Calculated properties

r²SCAN run on trigonal In5GaP4Sb2 (space group P3m1, no. 156) finished: mean atomic volume = 28 Å3/atom
OFR2 run on monoclinic Rb2TeSOF4 (space group Cm, no. 8) finished: mean atomic volume = 20 Å3/atom
r²SCAN+rVV10 run on SrPb2SiCl2 (space group Immm) finished: mean atomic volume = 31 Å3/atom
WC run on La3ZnN (space group P4/mmm) finished: mean atomic volume = 24 Å3/atom